Q: What does PBEsol give for a trigonal Hg3S2Te(11-20) slab [P3m1, no. 156] (6.6 Å film)?
A: The CBM depth below vacuum is 4.49 eV.